Formula, Symmetry, Case, Method, Remark, Result
monoclinic HfO₂, "P2₁/c, No. 14", "defect pair of an interstitial H atom and substitutional Sn on the Hf site, total spin moment of 0 μB in the -1 charge state and 1 μB in the -2 charge state, with a metastable structure in the -2 charge state", r2SCAN, "one charge is never the lowest (negative U); the pair isn't bound at some charges; such barriers missed their lab check, and real ones can be far lower", classical capture barrier from the configuration-coordinate curves (electron capture at charge -1) 0.17 eV
Si, -, "defect pair of a Si interstitial and a Sb substitutional, total magnetic moment 1 μB for q = +2 and 0 μB for q = +1", HISS, "it has rearranged away from the named sites; the pair isn't bound at some charges; from an extrapolated curve; such barriers missed their lab check, and real ones can be far lower", classical capture barrier from the configuration-coordinate curves (hole capture at charge +1) 0.07 eV
beta-Ga₂O₃, "C2/m, No. 12", "defect pair of a Ga vacancy and substitutional Zr on the Ga site, at Ga sites with 4 O neighbors (average 1.84 Å) and 4 O neighbors (average 1.84 Å), spin moment 2 μB in the +2 charge state and 1 μB in the +1 charge state", r2SCAN, "the same atoms are lower as another defect; one charge is never the lowest (negative U); the spin is unsure; the pair isn't bound at some charges; one vibration describes it poorly; the host also self-traps holes; from an extrapolated curve; such barriers missed their lab check, and real ones can be far lower", classical capture barrier from the configuration-coordinate curves (hole capture at charge +1) 0.23 eV; Marcus capture barrier (hole capture at charge +1) 0.27 eV